## Ti₆Pt₇Al₁₆ [Fm3̄m]
rMS-RPBEl results
remark: doubtful: it includes the strain energy of another functional's geometry
heat of formation: -0.9 eV per atom

## Fe₂CoNi₅ [Cmmm]
HSE results
heat of formation: -0.2 eV per atom

## Pd₄Ni₂Ge₂Si [Amm2]
PET-OMat-S (machine-learned potential) results
heat of formation: -0.5 eV per atom

## Lu2Pt [Pnma]
N12 results
remark: doubtful: it includes the strain energy of another functional's geometry
heat of formation: -0.9 eV per atom

## CsK₃Hf₄Te₈ [R3m]
HSE results
heat of formation: -1.0 eV per atom

## Nb₂Sn₃S₇Se₃ [Cm], freestanding sheet, 1 layer
r²SCAN results
remark: doubtful: it includes the strain energy of another functional's geometry
heat of formation: -0.7 eV per atom

## Ba₃HfZr₂P₆ [C2/m]
GGA-PBEsol results
heat of formation: -1.2 eV per atom

## Sr₆LiMgPd₆ [C2/m]
r2SCAN+SOC results
remark: doubtful: it includes the strain energy of another functional's geometry
heat of formation: -0.6 eV per atom

## Sn₂SSe [Pmc2₁], freestanding sheet, 1 layer
r2SCAN+rVV10 results
heat of formation: -0.4 eV per atom

## Lu2PbCl2 [R-3m]
HSE06+D3(BJ) results
remark: doubtful: it includes the strain energy of another functional's geometry
heat of formation: -1.5 eV per atom

## KBiSe2 [R3m]
GGA-PBEsol results
heat of formation: -0.8 eV per atom

## AgIr₂Cu₂₁ [P2/m]
GGA-PBEsol results
heat of formation: 0.1 eV per atom

## MnFe2Ni2 [R-3m]
DFT-LDA results
remark: doubtful: it includes the strain energy of another functional's geometry
heat of formation: 0.3 eV per atom

## MnGe2 [I4/mcm]
MS0 results
remark: doubtful: it includes the strain energy of another functional's geometry
heat of formation: -0.1 eV per atom

## La₂Ir₃Hg [R3̄m]
r²SCAN results
heat of formation: -0.5 eV per atom

## HfNAt [Pmmn], freestanding sheet, 1 layer
SCAN+rVV10 results
remark: doubtful: it includes the strain energy of another functional's geometry
heat of formation: -1.6 eV per atom

## Sn₂Ge₂Si₃C [Pm]
r²SCAN results
heat of formation: 0.4 eV per atom

## Hf₄TiSSe₉ [Cm]
r2SCAN+D3(BJ) results
heat of formation: -1.5 eV per atom

## HfTi₇N₈ [C2/m]
GGA-PBEsol results
heat of formation: -1.9 eV per atom

## Zr₃NbTe₈ [R3̄m]
PET-OMat-S (machine-learned potential) results
remark: doubtful: it includes the strain energy of another functional's geometry
heat of formation: -0.8 eV per atom

## Y₂HfN₃ [I4/mmm]
PET-OMAD-S (machine-learned potential) results
heat of formation: -1.9 eV per atom

## Pb₃SeTe₂ [Pmmn]
PET-OMAD-S (machine-learned potential) results
heat of formation: -0.4 eV per atom

## RhSn₂ [I4/mcm]
PET-OMat-S (machine-learned potential) results
heat of formation: -0.4 eV per atom

## Ti₂Si₅C₇ [R3m]
GGA-PBEsol results
heat of formation: -0.2 eV per atom

## NbV₃O₁₀ [Pm]
GGA-PBEsol results
remark: doubtful: it includes the strain energy of another functional's geometry
heat of formation: -2.4 eV per atom

## cadmium metaniobate [Amm2]
GGA-PBEsol results
heat of formation: -2.2 eV per atom

## Na₂TaNbO₆ [R3]
RPA@r2SCAN results
heat of formation: -2.8 eV per atom

## CsUHfTe₅ [Pmma]
PET-OMat-S (machine-learned potential) results
heat of formation: -0.8 eV per atom

## BaIn2Te4 [P4/nbm]
OFR2 results
remark: doubtful: it includes the strain energy of another functional's geometry
heat of formation: -0.9 eV per atom

## NbW [P4/nmm]
HSE results
remark: doubtful: it includes the strain energy of another functional's geometry
heat of formation: 0.0 eV per atom

## Nb3VB4 [Pc]
r2SCAN+D3(BJ) results
remark: doubtful: it includes the strain energy of another functional's geometry
heat of formation: -0.8 eV per atom

## Mg₃Be₃NiO₈ [C2/m]
r²SCAN results
heat of formation: -2.3 eV per atom